Si(111), with one H on each top Si atom, band of the symmetric Mo-O stretch of O bonded to Mo (one mode per cell) at the reacting site after the step Si-H* + MoO2Cl2 → Si-MoO2Cl* + HCl, 1.2 nm² cell by PBEsol (remark: not checked against measurements; the product may have lower forms; rough, from few k-points) → sum of the two in-plane components of the infrared intensity per cell 80 km/mol
NH<sub>3</sub>* on Si-terminated TiSi<sub>2</sub>(021) (C49 phase, cell with a < c < b) by rev-vdW-DF2 (remark: this method missed its lab check) → E<sub>ad</sub> (negative = bound) -0.76 eV
wurtzite AlN with Y on 33.3% of the cation sites, (0001) film at -1% biaxial strain, one quasi-random Al32Y16N48 cell, single domain by PBEsol (remark: the same calculation in r2SCAN+rVV10 missed its lab check) → d33,f (clamped film, out-of-plane) 9.08 pm/V
one Ni atom filling a single Mo vacancy 2.4 Å beneath the Si-terminated (110) facet of Mo<sub>3</sub>Si by rev-vdW-DF2 (remark: this method missed its lab check on pure metals) → substitution energy E<sub>sub</sub> (Ni from FM bulk Ni, Mo to bulk Mo) 0.66 eV, energy of segregation from the corresponding site 4.1 Å deep to this site (negative if favorable) -0.45 eV
amorphous In-Ga mixed oxide with a molar In-to-Ga ratio of 1:1, O atom (neighbours Ga at 1.79 Å (which has 3 O), In at 2.08 Å (6 O), In at 2.15 Å (5 O); 2.95 Å from the defect) at an O vacancy (charge +1; the missing O was bonded to 1 In and 2 Ga; nearest metals In at 1.5 Å, Ga at 1.8 Å, Ga at 3.5 Å, Ga at 3.5 Å and In at 3.5 Å) by LAK on r2SCAN geometries (remark: not checked against measurements; a learned potential made the glass; this form is never the stable one in HSE06) → isotropic ¹⁷O hyperfine constant a<sub>iso</sub> -23.3 MHz, principal ¹⁷O hyperfine coupling constant of smallest magnitude -11.8 MHz, ¹⁷O hyperfine principal value (intermediate in magnitude) -12.5 MHz, ¹⁷O hyperfine principal value (largest in magnitude) -45.6 MHz
Bi adsorbed on free-standing single-layer 2H-WS<sub>2</sub> by r2SCAN+rVV10 (remark: such values missed their lab check) → (+/0) defect level above the top of the valence band 0.44 eV, (+/0) defect level below the bottom of the conduction band 1.54 eV, CTL (+1/0) w.r.t. vacuum -5.52 eV
hydroxylated Y<sub>2</sub>O<sub>3</sub> (bixbyite) (111), 3.1 bridging OH/nm^2, reaction O-H* + SiMe3(NMe2) → O-SiMe3* + HNMe2 (first ligand exchange), 1.94 nm² supercell by r2SCAN+rVV10 → ZPE correction to the activation barrier, relative to the adsorbed state -0.02 eV, zero-point vibrational energy (ZPVE) correction to the TS energy, relative to the separated reactants 0.00 eV, zero-point vibrational energy (ZPVE) correction to the adsorption energy of the reactant before it reacts 0.02 eV, ZPE correction to the reaction energy, separated reactants → separated products 0.06 eV
Al<sub>4</sub>Mo (Cm, no. 8), DFT-r2SCAN optimised structure, c<sub>0</sub> < a<sub>0</sub> < b<sub>0</sub> by r2SCAN → average carrier speed at the Fermi level 3.05 ×10⁵ m/s
a-Si<sub>3</sub>N<sub>4</sub> with 4.3 NH<sub>2</sub>/nm² and 4.3 NH/nm², reaction N-H* + MoCl5 → N-MoCl4* + HCl at a full inhibitor layer of dichlorodimethylsilane (bound by SiMe2Cl2 + H* → SiC2H6Cl* + HCl; 2.6 per nm²), less one molecule per cell,, in-plane cell area 1.16 nm², pressure of the gas 10 Pa by transition-state theory on HSE06-D3(BJ)//r2SCAN+rVV10 (remark: not checked against measurements; its edge-sharing tetrahedra may be unusually reactive; one patch of a glass that a learned potential made; the slab has a lower form; with estimated vibrations) → log₁₀ of the net reaction rate per surface site (s⁻¹) at 250 °C, side reactions ignored 0.8, log₁₀ of the net reaction rate per surface site (s⁻¹) at 400 °C, side reactions ignored 0.1, log₁₀ of the net reaction rate per surface site (s⁻¹) at 550 °C, side reactions ignored -0.2
4H-SiC(0001), with one H on each top Si atom, C atom (in C6H18HfN3; bonded to 3 H and N; one of 6 alike) of the adsorbed product of the step Si-H* + Hf(NMe2)4 → Si-Hf(NMe2)3* + HNMe2, coverage 1.02 per nm² by HSE06 ΔSCF on r2SCAN+rVV10 geometries (remark: its lab check passed, but had no case like this; the product may have lower forms) → C 1s core-electron binding energy (CEBE) from the adsorbate-free substrate's vacuum level on a scale anchored to one measured line 290.95 eV, ΔBE(C 1s) vs. the substrate peak 2.91 eV
low-density amorphous InGaZnO<sub>4</sub> (5.53 g/cm³), Ga atom (bonded to 4 O; 3.29 Å from the defect) at an O vacancy (charge 0; the missing O was bonded to 1 In, 1 Ga and 1 Zn; nearest metals Ga at 1.5 Å, Zn at 1.7 Å, In at 2.1 Å, Ga at 2.8 Å and Ga at 3.3 Å) by HSE06 on r2SCAN geometries (remark: such values missed their lab check; a learned potential made the glass) → NQCC C_Q for Ga-71 14.1 MHz
a-Al<sub>2</sub>O<sub>3</sub> slab with 7.2 surface OH per nm², methanethiol adsorbed, in-plane cell area 1.11 nm², pressure of the gas 10 Pa by transition-state theory on r2SCAN+rVV10 (remark: not checked against measurements; one patch of a glass that a learned potential made; the slab has a lower form) → log10 of the equilibrium fractional coverage of the molecular (non-dissociated) precursor state at 250 °C, ignoring its reactions -5.6